Calculated properties

We ran r2SCAN+U on rhombohedral BiFe2O6Y in R3 (at 300 K) and found that its median phonon MFP for thermal transport is 54 nm, its v_median of heat-carrying phonons is 2.7 km/s and its median relaxation time τ of the heat carriers is 16 ps.